At the HSE06 level, CaMnIrO4 (P2/m) (remark: doubtful: it includes the strain energy of another functional's geometry) shows an energy relative to the composition-weighted average of Ca2IrO4 and Mn2IrO4 in their Cmmm forms of -70.92 meV atom⁻¹.